rev-vdW-DF2 gives monoclinic MnFeP2S6 (space group C2) a mean spacing of the layers of 6.293 Å.

PBE+D3(BJ) gives monoclinic TaSnTe4 (space group P2/m) a mean spacing of the layers of 6.273 Å.

r2SCAN+D3(BJ) predicts that monoclinic VF4 (space group P21/c) has a mean spacing of the layers of 4.591 Å.

PBE+D3(BJ) predicts that monoclinic ordered Na0.5Li0.5NbBr6 (space group Pc) has a mean spacing of the layers of 9.874 Å.

PBE+D3(BJ) predicts that monoclinic ZrSnS2Se2 (space group Pm) has a mean spacing of the layers of 5.884 Å.

PBE+D3(BJ) predicts that Sn3S2Se3Te (space group Cm) has a mean spacing of the layers of 6.083 Å.

PBE+D3(BJ) predicts that monoclinic ordered SnSe1.25S0.75 (space group Cm) has a mean spacing of the layers of 5.948 Å.

PBE+D3(BJ) predicts that monoclinic CaCdCl4 (space group C2/m) has a mean spacing of the layers of 5.775 Å.

PBE+D3(BJ) predicts that monoclinic MoReSe4 (space group Cm) has a mean spacing of the layers of 6.393 Å.

rev-vdW-DF2 predicts that monoclinic SnMoO5 (space group P21/m) has a mean spacing of the layers of 6.986 Å.

PBE+D3(BJ) predicts that monoclinic CoNiO4 (space group P2/m) has a mean spacing of the layers of 4.384 Å.

PBE+D3(BJ) gives monoclinic ordered In0.375Ga0.625Se (space group Cm) a mean spacing of the layers of 8.094 Å.

r2SCAN+D3(BJ) gives monoclinic ordered Sb2Se1.5Te1.5 (space group Cm) a mean spacing of the layers of 10.03 Å.

rev-vdW-DF2 predicts that monoclinic ordered MoSe0.5Te1.5 (space group P21/m) has a mean spacing of the layers of 7.005 Å.

rev-vdW-DF2 gives monoclinic Sb2SeTe2 (space group Cm) a mean spacing of the layers of 9.933 Å.

PBE+D3(BJ) predicts that monoclinic Mg2SnBr6 (space group C2/m) has a mean spacing of the layers of 6.285 Å.